DFT results

crystal & theory & remark & result \\
\hline
bilayer RhBr3 & r2SCAN+rVV10 & this method failed a lab check: normal stiffness & normal stiffness per unit area 48.8 GPa/nm \\
boron oxide/InGaP$_{2}$ heterojunction & r2SCAN with hybrid band edges & a learned potential made the glass; this method failed its lab check & conduction band offset (barrier for electrons) 4.426 eV; valence band offset (barrier for holes) 4.216 eV \\